With DFT (r2SCAN), we obtain for neutral antisite yttrium on the magnesium sublattice in trigonal CuAuPdY3Mg3 [P3] (supercell of 27 atoms) a mean outward shift of the defect site's first shell of neighbours of 0.074 Å and a largest shift of a host atom of 0.177 Å. Calculations on a neutral vacancy on the aluminum sublattice in orthorhombic Y4AlS3 (yttrium aluminum sulfide) [Cmmm] (supercell of 32 atoms) with SOGGA yield a density of states within about 0.4 eV of the Fermi level of 0.433 states/eV per atom.